DFT results

GGA-PBE gives orthorhombic cadmium orthostannate a relative total energy (Imma phase taken as zero) of 0.31 meV/atom. GGA-PBEsol predicts that hexagonal K6CSe (space group P-6m2) has an average nearest-neighbor distance of 3.120 angstrom, a lattice parameter a of 5.638 angstrom, a c-axis lattice parameter of 9.841 angstrom and a mean first-shell distance ⟨R⟩ for the K site of 3.350 angstrom.